the gas-phase dissociation CH2NMe2⁺ → MeN=CH2⁺ + CH3 (parent molecule: dimethylaminomethyl radical) was studied in ωB97M-V//ωB97X-D3(BJ) (remark: not checked against measurements), where its dissociation energy at 0 K equals 4.35 eV.
Within ωB97M-V//ωB97X-D3(BJ), the gas-phase dissociation SiH3Ph⁺ → SiH2Ph + H⁺ (remark: not checked against measurements) is found to have a dissociation energy at 0 K of 8.35 eV.
Within ωB97M-V//ωB97X-D3(BJ), the gas-phase dissociation Ga(CH2tBu)Cl2⁺ → GaCl2⁺ + CH2tBu (remark: not checked against measurements) is found to have a dissociation energy at 0 K of 1.81 eV.
Within ωB97M-V//ωB97X-D3(BJ), anion dissociation (AlH(SH)⁻ → Al(SH) + H⁻, gas phase) (remark: not checked against measurements) is found to have a dissociation energy at 0 K of 2.45 eV.
Within ωB97M-V//ωB97X-D3(BJ), Se(CF3)2⁺ → CF3⁺ + Se(CF3) (gas phase) (remark: not checked against measurements) is found to have a dissociation energy at 0 K of 1.51 eV.
CoCl2(AsH3)⁺ → AsH3⁺ + CoCl2 (gas phase) was studied in ωB97M-V//ωB97X-D3(BJ) (remark: not checked against measurements; a ground state's spin is unsure), where its dissociation energy at 0 K equals 0.85 eV.
the gas-phase dissociation Sn(OEt)⁻ → Sn⁻ + OEt was studied in ωB97M-V//ωB97X-D3(BJ) (remark: not checked against measurements; a structure keeps a stray imaginary mode), where its dissociation energy at 0 K equals 2.87 eV.
the gas-phase dissociation SH(OEt)⁺ → SH⁺ + OEt was studied in ωB97M-V//ωB97X-D3(BJ) (remark: not checked against measurements; a structure keeps a stray imaginary mode), where its dissociation energy at 0 K equals 4.27 eV.
the gas-phase dissociation YOBr⁻ → YO⁻ + Br was studied in ωB97M-V//ωB97X-D3(BJ) (remark: not checked against measurements), where its dissociation energy at 0 K equals 4.12 eV.
Within ωB97M-V//ωB97X-D3(BJ), the gas-phase dissociation NbBr3⁻ → NbBr2⁻ + Br (remark: not checked against measurements; a ground state's spin is unsure) is found to have a dissociation energy at 0 K of 4.32 eV.
Within ωB97M-V//ωB97X-D3(BJ), the gas-phase dissociation MoHCl3⁺ → MoHCl2⁺ + Cl (remark: not checked against measurements) is found to have a dissociation energy at 0 K of 3.63 eV.
the gas-phase dissociation SiCl2(NiPr2)⁺ → SiCl2 + NiPr2⁺ (rearranged) was studied in ωB97M-V//ωB97X-D3(BJ) (remark: not checked against measurements), where its dissociation energy at 0 K equals 0.85 eV.